LAK on r2SCAN geometries run on melt-quenched amorphous InGaZnO4 (quench rate 270 K/ps), O atom (bonded to 1 In and 2 Ga; 2.45 Å from the defect) at interstitial H (charge -1; as H on metal; nearest metals Ga at 1.7 Å, In at 2.0 Å, In at 2.7 Å, Ga at 3.1 Å and Ga at 3.1 Å) (remark: such values missed their lab check; a learned potential made the glass; usually not the lowest form at this charge) finished: quadrupole coupling C_Q of ¹⁷O = 4.00 MHz